According to TASK, an undercoordinated O with one Al neighbor near the interface of amorphous Al2O3 on monolayer MoS2 (depth in a-Al2O3 = 0.3 Å, relative to interface 2) (remark: one site in one model; a metastable level in HSE06; a nearby site is lower; a lower state of another sort isn't counted; includes a wider rearrangement of the stack; the carrier is trapped on other atoms nearby; not converged with the cell's size; the same calculation in HSE06 missed its lab check) has an E_t − E_V (0/-1, ML MoS2) of 1.15 eV.
According to TASK, an O vacancy near the interface of an amorphous HfO2 layer on a MoS2 monolayer (at a depth of 5.2 Å in amorphous HfO2 from interface 1, 4-fold coordinated by Hf) (remark: one site in one model; one charge is only metastable; a nearby site is lower; a lower state of another sort isn't counted; not converged with the cell's size; a lower structure may be missing; the same calculation in HSE06 missed its lab check) has an E_t − E_V (+2/+1, ML MoS2) of 3.31 eV and an E_t − E_V (+2/0, ML MoS2) of 2.97 eV.
According to r2SCAN+rVV10, interstitial H near the interface of h-BN on monolayer MoS2 (0.5 Å into the h-BN from interface 1, bonded to 1 N at charge +1, bonded to 1 S at charge -1) (remark: one site in one model; one charge is only metastable; includes a wider rearrangement of the stack; not converged with the cell's size; the same calculation in HSE06 missed its lab check) has an E_t − E_V (+1/-1, ML MoS2) of 1.78 eV.
According to HSE06+D3(BJ), an O vacancy near the interface of an amorphous SiO2 layer on a MoS2 monolayer (at a depth of 2.7 Å in amorphous SiO2 from interface 1, 2-fold coordinated by Si) (remark: one site in one model; one charge is only metastable; this method missed its lab check) has an E_t − E_V (+1/0, ML MoS2) of -0.31 eV, a transition level below conduction band of monolayer MoS2 (+1/0) of 2.43 eV, a (+1/0) charge transition level above the a-SiO2 VBM of 2.40 eV and a conduction band minimum of amorphous SiO2 minus the (+1/0) charge transition level of 5.07 eV.